- CuPd2Ge (Pmmn, orthorhombic): r2SCAN density of electronic states g(E) within roughly 0.4 eV on either side of the Fermi level 0.399 states/eV per atom
- AgIr3Ti8 (P4/mmm, tetragonal), in the Ti8Co3Ag lattice: PBEsol density of electronic states g(E) within roughly 0.4 eV on either side of the Fermi level 0.504 states/eV per atom